Simulation summary

Ge(110) with a monolayer of H (one on each outermost Ge atom), etch step (*Ge)(*GeH)2Ge(NH2) + HF(g) → (*Ge)(*GeH)GeF(NH2) + *GeH2 (HF breaking the Ge-Ge chain bond), periodic slab with a lateral area of 1.36 nm² | transition-state theory on r²SCAN+rVV10 (remark: this method missed its lab check on barriers) | log10 of the rate of crossing the barrier in s⁻¹ (from the gas at 1 Torr, per free site, 25 °C): -24.1 | log10 of the rate of crossing the barrier in s⁻¹ (from the gas at 1 Torr, per free site, 250 °C): -12.7 | log10 of the rate of crossing the barrier in s⁻¹ (from the gas at 1 Torr, per free site, 600 °C): -6.5 | log10 of the rate constant of crossing the barrier in s⁻¹ (from the adsorbed state, 25 °C): -23.7 | log10 of the rate constant of crossing the barrier in s⁻¹ (from the adsorbed state, 250 °C): -8.1 | log10 of the rate constant of crossing the barrier in s⁻¹ (from the adsorbed state, 600 °C): 0.3
Si0.5Ge0.5(100)-(2×1), with one Cl on each dimer atom, etch step (*Ge)(*Si)GeCl2 + HCl(g) → (*Ge)GeCl3 + *SiH (HCl breaking the Ge-Si back bond; once the site has reacted with 1 HCl), at the Ge that starts bonded to Cl at 2.17, Cl at 2.18, Si at 2.41 and Ge at 2.45 Å, whose 2.41 Å bond breaks, 1.22 nm² cell | transition-state theory on RPBE//r²SCAN+rVV10 (remark: r2SCAN+rVV10 missed its lab check on barriers; a lower path may exist; includes the strain of a crowded layer; one random arrangement of the alloy) | log10 of the rate of crossing the barrier in s⁻¹ (from the gas at 1 Torr, per free site, 25 °C): -33.2 | log10 of the rate of crossing the barrier in s⁻¹ (from the gas at 1 Torr, per free site, 250 °C): -17.9 | log10 of the rate of crossing the barrier in s⁻¹ (from the gas at 1 Torr, per free site, 600 °C): -9.6
Si(110) covered by 1 ML F (one per top Si atom), etch step (*Si)SiF3 + Cl(g) → *Si• + SiClF3(g) (Cl• breaking the last Si-Si back bond; once the site has reacted with 2 F2), lateral cell area of 1.25 nm² | transition-state theory on HSE06-D3(BJ)//r²SCAN+rVV10 (remark: this method missed its lab check on barriers; a barrierless path may exist; semilocal DFT tends to lower or remove radicals' barriers; without the halogen atom's spin-orbit coupling) | log10 of the rate of crossing the barrier in s⁻¹ (from the gas at 1 Torr, per free site, 25 °C): -2.1 | log10 of the rate of crossing the barrier in s⁻¹ (from the gas at 1 Torr, per free site, 250 °C): 0.7 | log10 of the rate of crossing the barrier in s⁻¹ (from the gas at 1 Torr, per free site, 600 °C): 2.3
amorphous SiO2 surface with 4.1 fluorine atoms per square nanometer, etch step (*O)2SiF2 + CF3(g) → (*O)SiF2• + *OCF3 (CF3• breaking the Si-O back bond, from the O side), 1.45 nm² cell, site where one silicon atom initially has bonds of 1.56 and 1.58 Å to fluorine and 1.60 and 1.61 Å to oxygen and loses the 1.61 Å bond | transition-state theory on RPBE//r²SCAN+rVV10 (remark: r2SCAN+rVV10 missed its lab check on barriers; a lower path may exist; one patch of a glass that a learned potential made; one site of one small amorphous model; semilocal DFT tends to lower or remove radicals' barriers; the surface is metastable, as it has a lower form) | log10 of the rate of crossing the barrier in s⁻¹ (from the gas at 1 Torr, per free site, 25 °C): -41.8 | log10 of the rate of crossing the barrier in s⁻¹ (from the gas at 1 Torr, per free site, 250 °C): -23.1 | log10 of the rate of crossing the barrier in s⁻¹ (from the gas at 1 Torr, per free site, 600 °C): -12.9
β-Si3N4(0001) with respective NH2 and NH surface densities of 6.0 and 6.0 nm⁻², reaction N-SiHCl2* + N → N-SiCl2* + NH (hydrogen abstraction by a radical; following N-H* + SiHCl3 → N-SiHCl2* + HCl; the grafted Si is bonded to one NH of the surface), periodic cell with a 1.50 nm² cross section | transition-state theory on RPBE//r²SCAN+rVV10 (remark: not checked against measurements) | log10 of the rate of crossing the barrier in s⁻¹ (from the gas at 1 Torr, per free site, 100 °C): 1.8 | log10 of the rate of crossing the barrier in s⁻¹ (from the gas at 1 Torr, per free site, 200 °C): 2.5 | log10 of the rate of crossing the barrier in s⁻¹ (from the gas at 1 Torr, per free site, 300 °C): 3.0 | log10 of the rate of crossing the barrier in s⁻¹ (from the gas at 1 Torr, per free site, 400 °C): 3.3
bare surface of noncrystalline Al2O3, etch step *AlCl2 + HCl(g) → *AlCl2-Cl + H (on 1 O) (HCl splitting its H-Cl bond; once the site has reacted with 2 HCl), at a site with one Al that starts bonded to O at 1.84, O at 1.87, O at 1.90, Cl at 2.12 and Cl at 2.39 Å, 1.11 nm² cell | transition-state theory on rev-vdW-DF2//r²SCAN+rVV10 (remark: not checked against measurements; a barrierless path may exist; a higher saddle may lie on the way; a lower path may exist; one patch of a glass that a learned potential made) | log10 of the rate of crossing the barrier in s⁻¹ (from the gas at 1 Torr, per free site, 250 °C): 3.1 | log10 of the rate of crossing the barrier in s⁻¹ (from the gas at 1 Torr, per free site, 600 °C): 2.8 | log10 of the rate constant of crossing the barrier in s⁻¹ (from the adsorbed state, 25 °C): 1.2 | log10 of the rate constant of crossing the barrier in s⁻¹ (from the adsorbed state, 250 °C): 6.0 | log10 of the rate constant of crossing the barrier in s⁻¹ (from the adsorbed state, 600 °C): 8.5
F-covered monoclinic ZrO2(-111), 18.0 F atoms/nm², ligand transfer F* + NbCl5 → Cl* + NbFCl4, which hands Cl to a top Zr atom (originally bonded to 5 F and 3 O), lateral cell area of 1.33 nm² | transition-state theory on ωB97M-V//r²SCAN+rVV10 (remark: r2SCAN+rVV10 missed its lab check on barriers; a higher saddle may lie on the way; the products lie above the transition state; the starting site has a lower form; the surface is metastable, as it has a lower form) | log10 of the rate of crossing the barrier in s⁻¹ (from the gas at 1 Torr, per free site, 150 °C): 3.6 | log10 of the rate of crossing the barrier in s⁻¹ (from the gas at 1 Torr, per free site, 250 °C): 2.8 | log10 of the rate of crossing the barrier in s⁻¹ (from the gas at 1 Torr, per free site, 350 °C): 2.3 | log10 of the rate constant of crossing the barrier in s⁻¹ (from the adsorbed state, 150 °C): 6.4 | log10 of the rate constant of crossing the barrier in s⁻¹ (from the adsorbed state, 250 °C): 7.4 | log10 of the rate constant of crossing the barrier in s⁻¹ (from the adsorbed state, 350 °C): 8.2